Sc₄Nb₄F₂₇ (P1̄), element: F, temperature: 800, vacancies: 2 / PET-OMat corrected by r²SCAN, by classical dynamics / log₁₀ D*(F) (value or upper bound, 800 K, 2% F vacancies, MD with a DFT-corrected MLIP) -6.10 cm²/s / base-10 logarithm of the fluorine ion conductivity (or its upper limit) at 800 K with 2% vacancies on the fluorine sublattice from molecular dynamics using a DFT-corrected interatomic potential -1.14 S/cm / activation energy for F diffusion with 2% F vacancies from MD with a DFT-corrected potential 0.41 eV